First-principles data

[r²SCAN] IrBa2O4 (P4/mmm, No. 123): distance to the next valence band of its spin = 0.47 eV
[r2SCAN+U] CoLi2F5 (C2/c, No. 15): distance to the next valence band of its spin = 0.00 eV
[r²SCAN] PuBiBa2O6 (C2/m, No. 12): distance to the next valence band of its spin = 0.00 eV
[r²SCAN] PuCdPb2O6 (C2/m, No. 12): distance to the next valence band of its spin = 0.37 eV
[r2SCAN+rVV10] VAt2 (P-3m1, No. 164): distance to the next valence band of its spin = 0.01 eV
[r²SCAN] TlBa2LaCu2O7 (Pmm2): distance to the next valence band of its spin = 0.00 eV
[r²SCAN] KCoVSe3 (P21/m): distance to the next valence band of its spin = 0.10 eV
[r2SCAN+U] VMg30CaO32 (P4/mmm, No. 123): distance to the next valence band of its spin = 0.00 eV
[r2SCAN+U] InFeF6 (R-3, No. 148): distance to the next valence band of its spin = 0.20 eV
[r2SCAN+U+rVV10] MoCl4 (P-31m): distance to the next valence band of its spin = 0.00 eV
[r2SCAN+U] WMnRa2O6 (Fm-3m, No. 225): distance to the next valence band of its spin = 0.00 eV
[r2SCAN+U+rVV10] Mn(NH3)2Br2 (C2/m): distance to the next valence band of its spin = 0.56 eV
[r²SCAN] RbCuF3 (I4/mcm): distance to the next valence band of its spin = 0.00 eV
[r2SCAN+rVV10] C14H8Cl2CuO4 (P21/c, No. 14): distance to the next valence band of its spin = 0.06 eV
[r2SCAN+rVV10] SnTlNa2Br6 (R3, No. 146): distance to the next valence band of its spin = 1.03 eV
[r2SCAN+rVV10] UOIBr2 (C2/m, No. 12): distance to the next valence band of its spin = 0.02 eV
[r2SCAN+U] Mo4O11 (Pc): distance to the next valence band of its spin = 0.00 eV
[r2SCAN+U] SrGeVO5 (C2/c): distance to the next valence band of its spin = 0.01 eV
[r2SCAN+U+rVV10] RbLiMnCl4 (P21/m): distance to the next valence band of its spin = 0.11 eV
[r²SCAN] Ca4CmO(BO3)3 (Cm, No. 8): distance to the next valence band of its spin = 0.10 eV
[r2SCAN+U] Co19Zn5O32 (R3m, No. 160): distance to the next valence band of its spin = 0.00 eV
[r2SCAN+U] AlMn3KO8 (Cm, No. 8): distance to the next valence band of its spin = 0.13 eV
[r2SCAN+U] SnFe2Cl6 (C2/m, No. 12): distance to the next valence band of its spin = 0.28 eV
[r2SCAN+U] FeBrO2 (P2/c): distance to the next valence band of its spin = 0.45 eV
[r²SCAN] RuCs2Cl2F4 (Fmmm, No. 69): distance to the next valence band of its spin = 0.64 eV
[r2SCAN+U+rVV10] VF4 (I4/mmm): distance to the next valence band of its spin = 2.20 eV
[r²SCAN] PaLiNS (R-3m, No. 166): distance to the next valence band of its spin = 2.14 eV
[r²SCAN] AgCu4As3O12 (C2/c, No. 15): distance to the next valence band of its spin = 0.00 eV
[r2SCAN+U] Na3CrP2O8 (C2/m, No. 12): distance to the next valence band of its spin = 0.17 eV
[r2SCAN+U] Ni3PtO8B2 (C2/m, No. 12): distance to the next valence band of its spin = 0.00 eV
[r²SCAN] NpMgNa2Se4 (P2/m, No. 10): distance to the next valence band of its spin = 0.19 eV
[r2SCAN+rVV10] NpAcN2I (P21/m, No. 11): distance to the next valence band of its spin = 0.00 eV